Simulation summary

Task: estimate the r2SCAN on HSE06 geometries result for a complex of a S atom occupying an O lattice site and a S atom occupying an O lattice site in m-HfO₂ (charge +1, spin 1/2, on the O site with 3 Hf at a mean 2.08 Å and the O site with 3 Hf at a mean 2.08 Å, about C1 symmetry, nucleus: Hf with 6 O at 2.04 to 2.25 Å and 1 S at 2.55 Å, 5.09 Å from the atom with the most spin) (remark: this charge is never the stable one; the isotropic part lacks core polarization).
Answer: isotropic hyperfine coupling constant of ¹⁷⁷Hf 90.2 MHz and ¹⁷⁷Hf dipolar HFC A_dip (A∥ = A_iso + 2A_dip) 9.56 MHz